Computed values

[r²SCAN] Ni3Ge (P6_3/mmc): theoretical density = 9.36 g/cc, cohesive energy of the solid = 4.67 eV/atom, total density of states (TDOS) at E_F = 0.52 per eV per atom
[r2SCAN+rVV10] Zn4BiSb7O16 (P1): theoretical density = 6.15 g/cc, energy relative to competing phases = 61 meV per atom, cohesive energy of the solid = 4.11 eV/atom
[r²SCAN] BaMgBiH (P4/nmm): theoretical density = 5.77 g/cc, energy relative to competing phases = 12 meV per atom, cohesive energy of the solid = 2.88 eV/atom
[r2SCAN+rVV10] Dy9S8F11 (C2/m): theoretical density = 7.56 g/cc, energy relative to competing phases = 35 meV per atom
[r²SCAN] AlTc3Sc2 (P6_3/mmc): theoretical density = 6.76 g/cc, energy relative to competing phases = -20 meV per atom, cohesive energy of the solid = 5.52 eV/atom, total density of states (TDOS) at E_F = 0.63 per eV per atom
[r2SCAN+U] GeV2O7 (C2/c): theoretical density = 4.83 g/cc, energy relative to competing phases = 44 meV per atom
[r²SCAN] TeSe2 (P2/c): theoretical density = 4.76 g/cc, energy relative to competing phases = 21 meV per atom, cohesive energy of the solid = 2.43 eV/atom
[r2SCAN+rVV10] BeCd2HgTe4 (Pmn2_1): theoretical density = 6.32 g/cc, energy relative to competing phases = 16 meV per atom, cohesive energy of the solid = 2.56 eV/atom